Simulation summary

| compound | functional | remark | adsorption energy at the step's foot, from the free atom (negative if bound) [eV] |
|---|---|---|---|
| adsorbed Ir monomer at a type-B step (triangular microfacet) on Mg(0001) | PBEsol | the same calculation in r2SCAN+rVV10 missed its lab check on metal adatoms; the adatom is metastable, as it's lower once it enters or rearranges the surface | -7.468 |
| single titanium adatom at a close-packed step of Au(100) | PBEsol | the same calculation in r2SCAN+rVV10 missed its lab check on metal adatoms; the adatom is metastable, as it's lower once it enters or rearranges the surface | -5.451 |